Crystal, Symmetry, Case, Functional, Result
Zn4O3S, I-42m, -, HSE06, computed E_g (direct) 2.349 eV
TaGa2AsO8, Cmmm, -1.2% biaxial strain in the (010) plane, HSE06, computed E_g (direct) 3.270 eV; ΔE vs. the undeformed cell 6.110 meV atom⁻¹; average in-plane stress (σ_xx + σ_yy)/2 (tensile > 0) -8.208 GPa
BiNa2KBr6, R3, +1.6% biaxial strain in the (0001) plane, HISS, computed E_g (direct) 4.870 eV; ΔE vs. the undeformed cell 1.278 meV atom⁻¹; average in-plane stress (σ_xx + σ_yy)/2 (tensile > 0) 0.371 GPa
Au2CdSnS4, I-42m, -, HSE06, computed E_g (direct) 0.310 eV; hole effective mass (harmonic mean over directions) 0.144 m₀